Q: What does SCAN give for LaLuO3 in P3m1 (-1.6% biaxial strain in the (0001) plane)?
A: The energy difference ΔE with respect to the unstrained lattice is 6.245 meV per atom and the average in-plane stress (σxx + σyy)/2 (tensile > 0) is -4.894 GPa.

Task: estimate the PET-OMat-S (machine-learned potential) result for Co3NiFe8 in Pm-3m (remark: without LO-TO splitting).
Answer: highest-frequency Γ mode without LO–TO splitting 284 cm-1

Q: What does SevenNet-0 (machine-learned potential) give for In2GaAlO6 in Cm (-1% biaxial strain in the (001) plane)?
A: The energy difference ΔE with respect to the unstrained lattice is 1.471 meV per atom and the average in-plane stress (σxx + σyy)/2 (tensile > 0) is -1.986 GPa.

Task: estimate the r2SCAN result for IrCuAl5 in Cm.
Answer: average volume per atom 15 Å^3/atom

Q: What does r2SCAN give for MgY2GeS6 in P-6m2 (at 2 GPa)?
A: The DOS within ~0.2 eV of EF is 0.371 states/eV per atom.

Task: estimate the PW91 result for tetragonal rutile SnO2.
Answer: theoretical band-gap energy 0.7 eV
Experiment gives it a band gap of 3.5 eV (n-type electrode).

Q: What does PET-OMat-S (machine-learned potential) give for Ca2Ag3Ga3 in Pm (-1.5% biaxial strain in the (010) plane)?
A: The energy difference ΔE with respect to the unstrained lattice is 2.131 meV per atom and the average in-plane stress (σxx + σyy)/2 (tensile > 0) is -1.065 GPa.

Task: estimate the PBE result for HfSn3O8 in Cmmm (-0.5% biaxial strain in the (001) plane).
Answer: energy difference ΔE with respect to the unstrained lattice 0.684 meV per atom and average in-plane stress (σxx + σyy)/2 (tensile > 0) -1.464 GPa

Task: estimate the revPBE result for LuVCd in Fmm2.
Answer: magnetic moment 0.0 μB per atom

Task: estimate the PET-OMat-S (machine-learned potential) result for Cd3SSeTe in P3m1.
Answer: average volume per atom 31 Å^3/atom

Task: estimate the PBEsol result for orthorhombic Ba2SiO4 in Pnma (-1.5% biaxial strain in the (010) plane).
Answer: maximum distance from Ba to its first-shell neighbors 2.783 Å and lattice strain Δd/d0 of the (010) planes 1.306 %

Task: estimate the SevenNet-0 (machine-learned potential) result for RbMnSb in P4/nmm (-1.5% biaxial strain in the (001) plane).
Answer: energy difference ΔE with respect to the unstrained lattice 1.498 meV per atom and average in-plane stress (σxx + σyy)/2 (tensile > 0) -0.478 GPa

Q: What does PBEsol give for Li2HfMoO6 in R3?
A: The formation energy from the elements is -2.5 eV atom⁻¹.

Task: estimate the PBEsol result for CdSnSSe in R3m (on the lattice of PbSnSSe).
Answer: c11 39.27 GPa, c12 23.40 GPa, c13 -9.91 GPa, c33 -5.04 GPa and c44 -13.27 GPa

Task: estimate the HSE03 result for a sheet of Bi2SSeTe (+1.5% biaxial strain in its plane) (remark: doubtful).
Answer: E_vac − E_CBM 4.7 eV

Q: What does WC give for Pb2ZrTiO6 in Fm-3m (remark: doubtful)?
A: The conduction-band effective mass is 0.71 m_e.